{"compound": "gas-phase dissociative ionization e⁻ + BMe2(OCH2CF3) → BMe2 + OCH2CF3⁺ (rearranged) + 2 e⁻", "method": "B2GP-PLYP-D3(BJ)//ωB97X-D3(BJ)", "remark": "not checked against measurements", "thermodynamic threshold (T = 0 K) [eV]": 13.69}
{"compound": "gas-phase dissociative ionization e⁻ + nBuOH → CH2CH2OH⁺ (rearranged) + C2H5 + 2 e⁻", "system": "parent molecule: 1-butanol", "method": "CCSD(T)//ωB97X-D3(BJ)", "thermodynamic threshold (T = 0 K) [eV]": 10.16}
{"compound": "dissociative ionization of gaseous Al(SiH3)Cl2 to AlCl2⁺ + SiH3 + 2e⁻ by electron impact", "method": "r2SCAN-D4//ωB97X-D3(BJ)", "remark": "not checked against measurements", "thermodynamic threshold (T = 0 K) [eV]": 10.74}
{"compound": "the gas-phase ion-pair formation e⁻ + GeH3(vinyl) → GeH2(vinyl)⁺ + H⁻ + e⁻", "method": "CCSD(T)//ωB97X-D3(BJ)", "remark": "not checked against measurements", "thermodynamic threshold (T = 0 K) [eV]": 9.99}
{"compound": "gas-phase dissociative ionization e⁻ + Nb(vinyl)Cl4 → Nb(vinyl)Cl3⁺ (rearranged) + Cl + 2 e⁻", "method": "PBE0-D3(BJ)//ωB97X-D3(BJ)", "remark": "not checked against measurements", "thermodynamic threshold (T = 0 K) [eV]": 10.40}
{"compound": "ZnCl⁻ formation by electron attachment to gas-phase ZnClI with loss of a neutral iodine atom", "method": "ωB97M-V//ωB97X-D3(BJ)", "remark": "not checked against measurements", "thermodynamic threshold (T = 0 K) [eV]": 1.04}
{"compound": "the gas-phase dissociative ionization e⁻ + CoO2 → CoO⁺ + O + 2 e⁻", "method": "CCSD(T)//ωB97X-D3(BJ)", "remark": "not checked against measurements; a ground state's spin is unsure", "thermodynamic threshold (T = 0 K) [eV]": 11.97}
{"compound": "gas-phase electron-impact dissociative ionization SnH2Cl + e⁻ → SnHCl⁺ (rearranged) + H + 2e⁻", "method": "r2SCAN-D4//ωB97X-D3(BJ)", "remark": "not checked against measurements", "thermodynamic threshold (T = 0 K) [eV]": 10.29}